C-type cerium sesquioxide was studied in r2SCAN+U, where its VBM offset between the two spin channels equals 3.09 eV and its energy separation between the spin-up and spin-down conduction band minima equals 0.21 eV.